Q: What does PET-OMat-S (machine-learned potential) give for rhombohedral hafnium zirconium vanadium oxide Hf<sub>2</sub>ZrV<sub>2</sub>O<sub>10</sub> [#160] (remark: without LO-TO splitting)?
A: The top optical phonon is 597 cm-1.

Task: estimate the vdW-DF-cx result for hexagonal niobium molybdenum sulfide Nb<sub>3</sub>MoS<sub>8</sub> [#187] (remark: doubtful).
Answer: density of states within about 0.4 eV of the Fermi level 0.533 states/eV per atom

Q: What does SevenNet-l3i5 (machine-learned potential) give for monoclinic cobalt platinum nickel germanide CoPt<sub>2</sub>NiGe<sub>4</sub> [#6]?
A: The bulk modulus is 145 GPa.

Task: estimate the SevenNet-l3i5 (machine-learned potential) result for cubic Fe<sub>7</sub>Co intermetallic [#229] (-2% biaxial strain parallel to (001)).
Answer: energy relative to the unstrained cell 4.408 meV/atom and mean in-plane stress, positive in tension -2.906 GPa

Q: What does CHGNet 0.3.0+D3(BJ) (machine-learned potential) give for orthorhombic hafnium zirconium oxide HfZr<sub>3</sub>O<sub>8</sub> [#38] (uniaxial strain ∥ [010]: +1.5%)?
A: The volume is 11.4 Å³/atom.

Q: What does rev-vdW-DF2 give for monoclinic Ga<sub>4</sub>TeSe<sub>2</sub>S [#8]?
A: The hole mass (harmonic mean over directions) is 0.298 m_e.

Task: estimate the GGA-PBE result for orthorhombic lead bismuth niobium oxide Pb<sub>2</sub>BiNbO<sub>6</sub> [#38] (remark: doubtful: the k-points may have missed a band edge, or a crossing of bands).
Answer: mean electron mass 0.73 m_e

Task: estimate the GGA-PBEsol result for trigonal tungsten vanadium carbide WVC<sub>2</sub> [#156] (constrained to the WSiC<sub>2</sub> lattice).
Answer: density of states within about 0.4 eV of the Fermi level 0.502 states/eV per atom

Q: What does mBJ give for rhombohedral Mg<sub>2</sub>SSe [#166] (-1.2% biaxial strain parallel to (11-20))?
A: The calculated smallest direct gap is 3.796 eV.

Q: What does GGA-PBEsol give for tetragonal silver mercury iodide Ag<sub>2</sub>HgI<sub>4</sub> [#82] (+2.4% biaxial strain parallel to (001))?
A: The lattice constant a is 6.457 Å, the lattice constant c is 12.24 Å, the density is 6.014 g/cm³, the mean distance to the nearest neighbour is 2.801 Å, the shortest distance from Ag to its first shell of neighbours is 2.795 Å and the longest distance from Ag to its first shell of neighbours is 2.800 Å.
In experiments on unstrained Ag2HgI4 (I-4), the density is 6.02 g/cm³. In experiments on unstrained Ag2HgI4 (β, I-4), a = 6.33, c = 12.624 Å.

Task: estimate the GGA-PBEsol result for orthorhombic Ge<sub>3</sub>Si<sub>5</sub> [#38] (+1.5% biaxial strain parallel to (001)).
Answer: calculated smallest direct gap 0.273 eV

Task: estimate the SCAN result for monoclinic NbW<sub>2</sub>Mo intermetallic [#6] (P = 6 GPa).
Answer: density of states within about 0.2 eV of the Fermi level 0.397 states/eV per atom and mean Fermi velocity 8.094 10⁵ m/s

Task: estimate the r2SCAN+rVV10 result for InGaSb2 [P3m1] (+2% biaxial strain in the (0001) plane, other dimensions held).
Answer: calculated band gap 0.00 eV
When unstrained Ga0.5In0.5Sb (alloy, F-43m) is measured, the band gap is 0.34 eV.

Task: estimate the PET-OMat-S (machine-learned potential) result for MnFeNi2P2 [Pmn21] (+2% biaxial strain in the (001) plane).
Answer: volume 11.4 Å³/atom

Task: estimate the r²SCAN result for a two-dimensional crystal of indium gallium selenide InGaSe<sub>2</sub> (constrained to the InGaS<sub>2</sub> lattice) (remark: doubtful).
Answer: ionization energy 5.69 eV

Task: estimate the GGA-PBE result for rhombohedral Si<sub>2</sub>GeSn [#160].
Answer: energy of formation 0.15 eV/atom

Task: estimate the PET-MAD-S 1.6 (machine-learned potential) result for rock-salt ZrN (-0.75% biaxial strain parallel to (001)).
Answer: energy relative to the unstrained cell 2.245 meV/atom and mean in-plane stress, positive in tension -4.075 GPa

Q: What does GGA-PBEsol give for rhombohedral potassium cadmium phosphide K<sub>4</sub>CdP<sub>2</sub> [#166] (uniaxial strain ∥ [11-20]: +1.6%)?
A: The volume is 35.4 Å³/atom.

Task: estimate the HSE result for LaDyAl2O6 [R32].
Answer: largest spin moment on one atom 4.917 μB

Q: What does GGA-PBEsol give for 2H-CuInO<sub>2</sub> [#194] (-3.6% equibiaxial strain in (0001), other strain components zero)?
A: The calculated band gap is 0.56 eV.

Q: What does rigid-ion Morse (force field) give for Cu2O [Pn-3m] (+1.5% uniaxial strain along [001], other dimensions held)?
A: The energy relative to the unstrained cell is 0.946 meV/atom and the uniaxial stress, positive in tension is 1.541 GPa.

Task: estimate the GGA-PBE result for monoclinic SnSiSe<sub>4</sub> [#3].
Answer: mean distance from the Se site to its first shell of neighbours 2.388 Å

Q: What does GGA-PBE give for ZrTa2RuCo [P4/mmm]?
A: The volume is 16.6 Å³/atom.

Task: estimate the GGA-PBE result for CaCdZn6S8 [P-42m].
Answer: static permittivity 9.4